Calculated properties

Compound  Symmetry  Case  Method  Remark  Result
K3NaGa6  I4mm  -  r²SCAN  -  volume per atom 26.2 Å^3/atom
Mo₂CrN₃  P6̄m2, no. 187  Nᵢ×, 24-atom supercell, elemental reference states  PBEsol  doubtful  formation enthalpy 3.85 eV
SnGe₇  I4̄2m, no. 121  As_Sn, 1-in-4 replacement  PBE  -  a 5.889 angstrom; c-axis lattice parameter 11.66 angstrom; mean dopant–neighbour distance over the 4 closest atoms 2.580 angstrom; per-atom volume change ΔV/V0 -0.377 %
AuCuIn₈  C222, no. 21  (010) surface plane, slab thickness = 17.9 Å  PBEsol  -  surface energy 0.52 J/m^2